Calculated properties

We ran DFT-r2SCAN on triclinic GeN₈SiSnZn₄Zr (#1) and found that its calculated bandgap energy is 2.17 eV.

When the (100) surface of BaAgNiP2 (I-4m2) (6.2 Å film) is calculated with DFT (LDA), the calculated bandgap energy is 0.00 eV.

We ran DFT (LDA) on the (100) face of tetragonal FTeY (#129) (thickness t = 10.1 Å) and found that its calculated bandgap energy is 0.94 eV.

When rhombohedral lutetium orthoaluminate (LuAlO₃) (#161) is calculated with DFT-PBEsol, the calculated bandgap energy is 5.14 eV.